Calculated properties

Formula & Symmetry & Case & Theory & Result \\
\hline
LiZn$_{2}$GaO$_{4}$ & I-42m, no. 121 & temperature: 300 & Boltzmann equation in r2SCAN & direction-averaged lattice contribution to the thermal conductivity at room temperature from Boltzmann transport theory at the r2SCAN level 24.39 W/(m K); κ$_{lat}$ along the lowest-conductivity axis (T = 300 K, r²SCAN) 22.3 W/(m K); lattice thermal conductivity anisotropy ratio κ$_{max}$/κ$_{min}$ at room temperature (BTE, r2SCAN) 1.28; mean phonon Γ/ω at room temperature (r2SCAN BTE) 1.03 %; ratio of coherence conductivity κ$_{c}$ to total lattice thermal conductivity κ$_{L}$ at room temperature (BTE with the r2SCAN functional) 0.69 % \\
Ti2GaN & P63/mmc & spin-orbit: if heavy & anisotropic Eliashberg theory in r2SCAN & anisotropic Migdal–Eliashberg critical temperature T$_{c}$ (r²SCAN, SOC-corrected where applicable) 0.0 K \\
SbAs$_{3}$O$_{6}$ & P2$_{1}$, no. 4 & - & r2SCAN & formation energy -1.31 eV/atom \\
KNaAl2Sb8 & P21/m & - & phonons at Γ and the response to a field (r2SCAN+rVV10) & ε$_{s}$ (AMSET input) 15.3; effective polar phonon frequency in energy units 14 meV \\
β-platinum(IV) oxide & - & - & Meep, on r2SCAN with the gap of HSE06 & extinction ratio of the wire-grid polariser at a wavelength of 365 nm 13.6 dB; WGP transmittance at 365 nm 73 % \\
CuPdPt$_{2}$O$_{4}$ & P2/m, no. 10 & - & r2SCAN+U & net magnetization 0.00 μ_B/atom \\
FeTa2O6 & P42/mnm & - & r2SCAN+U, with HSE06's ε∞ & highest Γ-point phonon frequency including LO–TO splitting 890 cm^-1; static birefringence Δn(0) 0.31 \\
K$_{8}$Ba$_{4}$Y$_{4}$Se$_{11}$SI$_{3}$Br & P2$_{1}$/m, no. 11 & gap: HSE06, wavelength: 193, period: 100, width: 28, height: 150 & Meep, on r2SCAN with the gap of HSE06 & extinction ratio of the wire-grid polariser at a wavelength of 193 nm 46.8 dB; WGP transmittance at 193 nm 33 % \\
SrAgSF & P4/nmm, no. 129 & - & r2SCAN & formation energy -2.27 eV/atom \\
Au$_{7}$InGa$_{6}$O$_{14}$ & R-3, no. 148 & temperature: 300, grain: 50 & Boltzmann equation in PET-MAD, on a structure that the potential relaxed and DFT didn't & Tr(κ$_{L}$)/3 at room temperature (BTE, ML interatomic potential) 11.16 W/(m K); BTE-calculated κ$_{latt}$ in the direction of easiest heat flow at room temperature (ML interatomic potential) 15.50 W/(m K); lowest directional lattice thermal conductivity at room temperature from the Boltzmann transport equation with a machine-learning interatomic potential 8.98 W/(m K); max-to-min anisotropy ratio of the phonon thermal conductivity at room temperature from BTE calculations with a machine-learned force field 1.73; mean phonon thermal conductivity κ$_{ph}$ at room temperature for isotopically pure material (Boltzmann transport, machine-learned force field) 11.19 W/(m K); mode-averaged relative phonon linewidth ⟨Γ/ω⟩ (MLFF + BTE, 300 K) 1.65 % \\
CaSi$_{2}$ (calcium disilicide) & P6$_{3}$/mmc, no. 194 & - & HSE06+D3 & net magnetization 0.00 μ_B/atom \\
Ba$_{2}$Mg$_{4}$Bi$_{3}$Sb & P3m1, no. 156 & - & HSE06 & calculated E$_{g}$ 1.22 eV \\
YCdSnSbO$_{7}$ & Imma, no. 74 & - & r2SCAN & net magnetization 0.00 μ_B/atom \\
Zn$_{2}$S & Pa-3, no. 205 & - & HSE06 & calculated density 4.62 g/cc; decomposition energy (negative if stable) 539 meV/atom \\
Sc$_{2}$MgTiB$_{4}$N$_{2}$ & R3m, no. 160 & spin-orbit: if heavy & phonons alone in r2SCAN, at 300 K & phonon-limited electrical resistivity at room temperature 35.02 uOhm cm; r2SCAN electron mean free path at room temperature, including any spin-orbit correction 5.7 nm \\
Ta$_{4}$MoC$_{4}$ & I4/m, no. 87 & - & r2SCAN & shear modulus G 196 GPa; Young's modulus 480 GPa \\
NaCdSb & Pbca & start: HSE06 & G0W0 from HSE06 with spin-orbit coupling & calculated E$_{g}$ 0.28 eV \\
GeW$_{2}$O$_{6}$ & P4$_{2}$/mnm, no. 136 & - & r2SCAN+U & bulk elastic modulus 247 GPa \\
V$_{2}$O$_{5}$ (vanadia) & Pmmn, no. 59 & (001) face & r2SCAN & γ$_{surf}$ 0.13 J/m^2 \\
BeB$_{10}$C$_{4}$ & C2, no. 5 & - & r2SCAN+rVV10 & volume per atom 7.0 Å^3/atom \\
WFeGe & F-43m & - & HSE06 & calculated E$_{g}$ 0.83 eV \\
Cu$_{7}$S$_{3}$Cl$_{4}$ & I-4m2, no. 119 & - & r2SCAN & width of the transparency window above the lowest plasmon 0.19 eV; spectral width of the hyperbolic region 0.31 eV; C* 28; lightness index L* 42; red–green coordinate a* -23; b* 16 \\
α-vanadium oxysulfate & P4/n, no. 85 & - & r2SCAN+U & site magnetic moment (max.) 0.73 Bohr magnetons; net magnetization 0.15 T; energetic preference for ferromagnetism over the lowest-lying alternative ordering 1 meV per magnetic atom \\
Y$_{3}$AlGeSi$_{4}$ & I4$_{1}$md, no. 109 & - & r2SCAN & net magnetization 0.00 μ_B/atom \\